LiFeP (P4/nmm) was studied in r2SCAN meta-GGA, where its electronic DOS in a window of about ±0.4 eV centered on the Fermi energy equals 0.454 states/eV per atom.
Within PET-OMat-S (machine-learned potential), Ir4Pt2NiPdSi8 (Cm) is found to have an enthalpy of formation of -0.66 eV atom⁻¹.
A Hf-for-Ta substitution (HfTa) (site 2 of 2) in TiTa3C4 (Pmmm) (substituted fraction x = 1/12) was studied in DFT (PBE), where its electronic DOS in a window of about ±0.4 eV centered on the Fermi energy equals 0.301 states/eV per atom.
Within PBE+D3(BJ), Rb2Zn3GeAs4 (C222) is found to have an electronic DOS in a window of about ±0.4 eV centered on the Fermi energy of 0.145 states/eV per atom.
a CrB-type calcium monosilicide(001) slab (7.7 Å thin film) was studied in r2SCAN meta-GGA, where its electronic DOS in a window of about ±0.2 eV centered on the Fermi energy equals 0.427 states/eV per atom.
rutile ruthenium dioxide was studied in r2SCAN meta-GGA, where its electronic DOS in a window of about ±0.4 eV centered on the Fermi energy equals 0.567 states/eV per atom.
Within WC, an ordered Ga0.5In0.5As0.5Sb0.5(11-20) slab (R3m) (4.4 Å thin film) is found to have a calculated band gap E_g of 1.33 eV.
Within DFT (PBE), an In-for-Zr substitution (InZr) in scheelite-type zirconium silicate (12.5% In substitution) is found to have a lattice parameter along the a axis of 4.774 angstrom, a c of 10.70 angstrom, an avg. dopant–NN distance (8 neighbors) of 2.292 angstrom and a volumetric strain based on volume per atom of 0.858 %.
Within MACE-MPA-0+D3(BJ) (machine-learned potential), Ta2W2O11 (R-3m) is found to have a V/N of 16.4 Å^3/atom.
an AlSc2N3(001) slab (Immm) (4.6 Å thin film) was studied in DFT (PBE), where its work function equals 3.21 eV.
Within DFT (PBE), the (100) surface of La2BiO2 (I4/mmm) (8.2 Å film) is found to have an electronic DOS in a window of about ±0.2 eV centered on the Fermi energy of 0.312 states/eV per atom.
HfMn3Fe3Si6 (P2) was studied in DFT (PBEsol) (remark: not the ground state), where its net magnetic moment μ equals 0.64 μ_B/atom.